{"compound": "intermediate of the gas-phase ligand exchange NiCp(NO) + Al(CH3)3 → Ni(CH3)(NO) + Al(CH3)2Cp", "system": "singlet, with both the old and the new bonds", "method": "ωB97M-V//ωB97X-D3(BJ)", "remark": "not checked against measurements; spin-contaminated", "enthalpy relative to the separated reactants at 298 K [kJ mol⁻¹]": -0.4}
{"compound": "reaction of H3O⁺(aq) with the Nb2O5 model cluster NbO(OH)2-ONbO(OH)2 that hydrolyzes the Nb–O bond", "system": "3 further explicit waters, etchant at 1 mol/L, hydrolysis", "method": "ωB97M-V/C-PCM//B3LYP-D4", "remark": "this method missed its lab check; includes the metal's uptake of water; the metal may hold too few waters; forms with a further bridge, which can be much lower, were left out", "complexation free energy at 25 °C (reactant complex minus separated reactants) [kJ mol⁻¹]": -48.4, "ΔG‡ (Nb–O cleavage, 25 °C, vs. separated reactants) [kJ mol⁻¹]": -18.4, "Gibbs free energy change from the separated reactants to the product complex at 25 °C [kJ mol⁻¹]": -16.1}